We ran r²SCAN with HSE06 band edges on a nitrogen-on-oxygen substitution (NO) in monoclinic ErNaO$_{2}$ [C2/c, no. 15] (8f site at (0.23, 0.31, 0.71)) (remark: 4f levels left out) and found that its acceptor ionization energy (0/-1) is 2.49 eV and its (0/-1) defect level below the bottom of the conduction band is 3.38 eV.

When the phosphorus-sulfur pair (PSi–SC) in 4H-carborundum is calculated with hybrid DFT (HSE06), the (+3/+2) defect level above the top of the valence band is 1.34 eV, the (+3/+2) defect level below the bottom of the conduction band is 1.80 eV, the (+2/+1) defect level above the top of the valence band is 1.38 eV and the (+2/+1) defect level below the bottom of the conduction band is 1.76 eV.

We ran DD-RSH-CAM on a potassium-on-barium substitution (KBa) in barium tetragermanate-type BaSi$_{4}$O$_{9}$ [P321, no. 150] (remark: further charges may be stable) and found that its acceptor ionization energy (0/-1) is 2.22 eV and its (0/-1) defect level below the bottom of the conduction band is 6.49 eV.

We ran PBE0 on Sr on Zr's site next to Y on Zr's site in monoclinic ZrO2 [P21/c] (remark: the host may rearrange around Sr_Zr–Y_Zr(-1)) and found that its (-1/-3) defect level above the top of the valence band is 2.04 eV.

When Ta vacancy in Sr2RhTaO6 [I4/m] is calculated with r²SCAN with HSE06 band edges (remark: further charges may be stable), the (-4/-5) defect level above the top of the valence band is 1.62 eV and the (-4/-5) defect level below the bottom of the conduction band is 1.40 eV.

When a nitrogen interstitial (N$_{\mathrm{i}}$) in monoclinic TaMg$_{2}$N$_{3}$ [C2/m, no. 12] is calculated with r²SCAN with HSE06 band edges, the (+2/+1) defect level above the top of the valence band is 0.80 eV, the (+2/+1) defect level below the bottom of the conduction band is 1.33 eV, the (+1/-1) defect level above the top of the valence band is 1.35 eV and the (+1/-1) defect level below the bottom of the conduction band is 0.78 eV.

We ran r²SCAN with HSE06 band edges on an indium interstitial (In$_{\mathrm{i}}$) in monoclinic In$_{2}$CaF$_{8}$ [C2/m, no. 12] (remark: further charges may be stable) and found that its (+3/+1) defect level above the top of the valence band is 4.50 eV and its (+3/+1) defect level below the bottom of the conduction band is 2.40 eV.

We ran DD-RSH-CAM on a missing oxygen atom (VO) in orthorhombic WLa$_{2}$O$_{6}$ [Pmn2$_{1}$, no. 31] (Wyckoff site 2a, x = 0, y = 0.01, z = 0.54) (remark: further charges may be stable) and found that its (+2/+1) defect level above the top of the valence band is 4.14 eV and its (+2/+1) defect level below the bottom of the conduction band is 1.47 eV.